Computed values

Q: What does GGA-PBEsol give for CsTlClBr in P4mm (remark: doubtful)?
A: The average electron effective mass is 0.42 m₀.

Q: What does GGA-PBE give for ordered Zn3Al0.5Ga1.5O6 in Pm?
A: The average electron effective mass is 0.19 m₀.

Task: estimate the GGA-PBE result for GeSi5N8 in Pm.
Answer: average electron effective mass 0.47 m₀

Q: What does GGA-PBE give for La3Y3Nb2O14 in Pm (remark: doubtful)?
A: The average electron effective mass is 1.48 m₀.

Q: What does GGA-PBEsol give for zinc indium telluride in I-42m (remark: doubtful)?
A: The average electron effective mass is 0.08 m₀.

Task: estimate the GGA-PBE result for ordered Ba0.5Sr0.5TiO3 in Fm-3m.
Answer: average electron effective mass 0.57 m₀

Task: estimate the revPBE result for a 2D sheet of Bi2AsSbSe3Te3.
Answer: average electron effective mass 0.11 m₀

Q: What does LDA (VWN) give for a 2D sheet of antimony tritelluride in R-3m (1-layer)?
A: The average electron effective mass is 0.09 m₀.

Q: What does GGA-PBE give for GeSn2N4 in Pm?
A: The average electron effective mass is 0.16 m₀.

Task: estimate the rev-vdW-DF2 result for ordered NbBr2.5Cl1.5 in Cm.
Answer: average electron effective mass 1.90 m₀

Task: estimate the GGA-PBE result for GeSiO4 in P321.
Answer: average electron effective mass 0.58 m₀

Q: What does rev-vdW-DF2 give for a 2D sheet of B2CSe in R3m (number of layers: 2)?
A: The average electron effective mass is 1.06 m₀.

Q: What does GGA-PBE give for ordered PbZr0.5Hf0.5O3 in I4/m?
A: The average electron effective mass is 0.29 m₀.

Q: What does GGA-PBE give for Al3PN2 in Cmc21?
A: The average electron effective mass is 0.39 m₀.

Task: estimate the GGA-PBEsol result for Li4AgCl5 in I4/mmm.
Answer: average electron effective mass 0.50 m₀

Q: What does LDA give for Na2Se2S in Cmc21 (remark: doubtful)?
A: The average electron effective mass is 0.32 m₀.

Q: What does PBE+D3(BJ) give for In3Se2S in Cm?
A: The average electron effective mass is 0.09 m₀.

Q: What does LDA give for SnPtS4 in P2/m?
A: The average electron effective mass is 0.45 m₀.

Task: estimate the PBE+D3 result for ordered LiIn0.5Ga0.5O2 in P-3m1.
Answer: average electron effective mass 0.32 m₀

Task: estimate the LDA result for a 2D sheet of CdI2-type hafnium disulphide (number of layers: 2).
Answer: average electron effective mass 0.41 m₀

Q: What does GGA-PBEsol give for Tl3AsSe2S in Cm?
A: The average electron effective mass is 0.30 m₀.

Q: What does rev-vdW-DF2 give for a 2D sheet of ordered Hf0.5Zr0.5NCl in C2/m (1-layer)?
A: The average electron effective mass is 0.61 m₀.

Q: What does PBE+D3(BJ) give for In6Al5GaS6Se6 in P31m?
A: The average electron effective mass is 0.20 m₀.

Q: What does GGA-PBE give for ordered TaSn0.5Ge0.5O4 in I-4 (remark: doubtful)?
A: The average electron effective mass is 1.00 m₀.

Q: What does GGA-PBEsol give for CdHfAs2O8 in I-4m2?
A: The average electron effective mass is 0.36 m₀.

Task: estimate the GGA-PBE result for a sheet of WSTe in P-3m1 (2 layers).
Answer: average electron effective mass 0.59 m₀

Task: estimate the PW91 result for Cs3BiSbBr9 in P3m1.
Answer: average electron effective mass 0.43 m₀

Task: estimate the rev-vdW-DF2 result for a 2D sheet of ZrSSe in C2/m (number of layers: 2).
Answer: average electron effective mass 0.54 m₀

Task: estimate the PBE+D3 result for ordered CsSn0.5Ge0.5Br2Cl in Pmmm.
Answer: average electron effective mass 0.18 m₀

Q: What does LDA give for ordered Na0.5Li0.5Ta0.5Nb0.5O3 in R3 (remark: doubtful)?
A: The average electron effective mass is 2.79 m₀.

Q: What does PBE+D3(BJ) give for In5GaSe5S in Cm?
A: The average electron effective mass is 0.09 m₀.

Task: estimate the r²SCAN result for Al4Ga2NP2As3 in Cm.
Answer: average electron effective mass 0.15 m₀